First-principles data

Crystal; Space group; Theory; Volume [Å³ per atom]
Li2GaAlTe2Se2; Pc, no. 7; HSE06+D3; 24.8